Q: What does SevenNet-0 (machine-learned potential) give for trigonal RuCoCu2Al6 [P3m1]?
A: The arithmetic mean of the Voigt and Reuss shear moduli is 35.55 GPa, the E_VRH is 97.14 GPa, the stiffness matrix element C11 is 159.5 GPa, the stiffness matrix element C12 is 99.75 GPa, the stiffness matrix element C13 is 89.69 GPa and the stiffness matrix element C33 is 217.7 GPa.